Simulation summary

formula; symmetry; case; theory; remark; result; lab value
monoclinic Pb3SSe2; P21/m; neutral selenium vacancy (V_Se) (site 1 of 2), pure-element reservoirs, 24-atom supercell; r2SCAN; -; formation energy 2.55 eV; -
tetragonal KLiCrO4; I-4; tungsten at the chromium position (W_Cr), 1/4 substitution; r2SCAN+rVV10; -; "calculated width of the largest electronic gap close to EF 3.397 eV; calculated ε(lowest unoccupied) − ε(highest occupied) 3.397 eV"; -
trigonal ordered In0.25Ga0.75P0.75Sb0.25; P3m1; -; PBEsol; -; calculated ε(lowest unoccupied) − ε(highest occupied) 0.000 eV; -
monoclinic ordered Sn0.3Ge0.1Si0.6; Cm; neutral silicon vacancy (V_Si) (site 2 of 6), pure-element reservoirs, 30-atom supercell; LDA; doubtful: it includes the strain energy of another functional's geometry; formation energy 2.00 eV; -
BaGaGeH; P3m1; (11-20) surface, 10.8 Å film; LDA; -; electron affinity 3.31 eV; -
trigonal Mn2Ga2Si; P-3m1; -; vdW-DF-cx; -; net magnetic moment μ 0.77 μ_B/atom; -
(10-10) hexagonal Hf2CrB6 surface; P6/mmm; slab thickness = 18.4 Å; r2SCAN; doubtful: it includes the strain energy of another functional's geometry; γ_surf 3.16 J/m2; -
monoclinic ZrS2Br2; C2/m; freestanding sheet, 1-layer; r2SCAN+D3(BJ); -; electron affinity 4.54 eV; -
orthorhombic vanadia; Fdd2; neutral oxygen vacancy (Vac_O) (site 2 of 3), cell size N_atoms = 28; evGW0@PBEsol; -; calculated ε(lowest unoccupied) − ε(highest occupied) 3.324 eV; -
triclinic Zn4Sn4PNAs6; P1; -; PBEsol; -; average distance between N and its 4 nearest neighbours 2.112 Å; -
Ti2VAu; P42/mmc; Zr substituting for Ti, 1 in 16; HSE06; -; density of states within about 0.4 eV of the Fermi energy 0.688 states/eV per atom; -
orthorhombic ZrNbFe2Co2; Imm2; -; PBEsol; -; enthalpy of formation -0.25 eV/atom; -
(010) orthorhombic Ag2In surface; Pnma; slab thickness = 8.4 Å; r2SCAN+SOC; doubtful: it includes the strain energy of another functional's geometry; γ_surf 0.83 J/m2; -
NbMo3S4Se4; -; freestanding sheet; GFN1-xTB (tight binding); -; density of states within about 0.4 eV of the Fermi energy 0.536 states/eV per atom; -
Ca6ZnAl; I4/mmm; -; PET-OMat-S (machine-learned potential); -; enthalpy of formation -0.12 eV/atom; -
Mg5PtZn4; P4/mmm; neutral Pt-on-Zn antisite (8-fold site), 40-atom cell, from the pure elements; PBEsol; doubtful; formation energy -1.71 eV; -
trigonal InGeS3; P-31m; -; MS0; -; calculated band gap Eg 1.75 eV; -
monoclinic RhSb3Se4S4; C2/m; -; rev-vdW-DF2; -; enthalpy of formation -0.29 eV/atom; -
Fe5Ni6Ge; Immm; -; HSE06; doubtful: the cells may be in different spin or electronic states, so their differences needn't come from the stated change; largest on-site spin moment 3.353 Bohr magnetons; -
monoclinic NbRh; P2/m; platinum at the rhodium position (Pt_Rh) (site 2 of 2), 1/12 substitution; PBEsol; -; density of states within about 0.4 eV of the Fermi energy 0.930 states/eV per atom; -
tetragonal Zr2Ni2Ag; P4/mbm; -; HSE06; -; density of states within about 0.4 eV of the Fermi energy 0.505 states/eV per atom; -
tetragonal PtCo2RuAl4; I4/mmm; -; r2SCAN; -; "volumetric mass density 8.617 g/cm^3; mean nearest-neighbour (NN) spacing 2.503 Å; unit-cell parameter a 4.164 Å; cell length c 23.20 Å; average distance between Co and its 8 nearest neighbours 2.502 Å; average distance between Ru and its 8 nearest neighbours 2.514 Å"; -
monoclinic Ti3Se4STe; Cm; -; r2SCAN+D3(BJ); -; "volumetric mass density 5.093 g/cm^3; mean nearest-neighbour (NN) spacing 2.503 Å; unit-cell parameter a 6.144 Å; unit-cell parameter b 10.65 Å; cell length c 6.174 Å; ∠(a, c) of the conventional cell 90.97 degrees"; -
tetragonal Cr2NiB2; P4/mbm; nitrogen at the boron position (N_B), 1/16 substitution; BLYP; doubtful: it includes the strain energy of another functional's geometry; substitution energy 1.91 eV; -
Zr6RhSn; Pm-3; Pt substituting for Rh, 1 in 4; HSE06; doubtful: it includes the strain energy of another functional's geometry; substitution energy -1.12 eV; -
ScPdP; P-62m; -; r2SCAN-L; doubtful: it includes the strain energy of another functional's geometry; enthalpy of formation -1.22 eV/atom; -
rhombohedral Pd3Se4; R-3m; -; rev-vdW-DF2; -; density of states within about 0.4 eV of the Fermi energy 0.400 states/eV per atom; -
alpha-gallia; -; -; PBEsol; -; "unit-cell parameter a 5.006 Å; cell length c 13.46 Å"; a = 4.98, c = 13.43 Å (α)
(110) monoclinic TiNbCN surface; C2/m; slab thickness = 7.8 Å; r2SCAN; -; γ_surf 2.35 J/m2; -
cubic barium tin oxide; -; molybdenum at the tin position (Mo_Sn), 1/7 substitution; PBEsol; doubtful: the moment doesn't fit the electron count, so bands are partly filled on this k-mesh; "cell spin magnetic moment 1.482 Bohr magnetons; largest on-site spin moment 0.844 Bohr magnetons"; -
(110) tetragonal NbIr8 surface; I4/mmm; slab thickness = 5.8 Å; HISS; -; density of states within about 0.2 eV of the Fermi energy 0.768 states/eV per atom; -
tetragonal Sr2Ni4AlGe3; P-4m2; neutral aluminum-on-nickel antisite defect (Al_Ni) (site 2 of 3), pure-element reservoirs, 30-atom supercell; HSE06; doubtful: it includes the strain energy of another functional's geometry; formation energy -0.14 eV; -